First-principles data

HSE06 run on ordered Cd0.5Hg0.5S0.25Se0.5Te0.25 (space group Amm2, no. 38) (remark: doubtful: the gap is so narrow that the bands may be inverted) finished: electron effective mass = 0.05 m₀